Q: What does r²SCAN shifted to the HSE06 gap + SOC give for RbIrCdH6 (space group P312)?
A: The direct absorption edge (α = 1 μm⁻¹) is 3.99 eV, the calculated absorption onset relative to the band gap is 0.34 eV, the direct absorption edge (α = 10 μm⁻¹) is 4.94 eV, the direct optical absorption coefficient α at λ = 589 nm is 0.00 per μm and the ideal solar conversion efficiency of a 0.5 micron thick PV cell without phonon-assisted absorption is 0.0 %.

Task: estimate the r²SCAN+rVV10 shifted to the HSE06 gap result for Th2H2SeS2 (space group R-3m).
Answer: direct absorption edge (α = 1 μm⁻¹) 3.60 eV, calculated absorption onset relative to the band gap 0.08 eV, direct absorption edge (α = 10 μm⁻¹) 3.92 eV, direct optical absorption coefficient α at λ = 589 nm 0.00 per μm and ideal solar conversion efficiency of a 0.5 micron thick PV cell without phonon-assisted absorption 0.9 %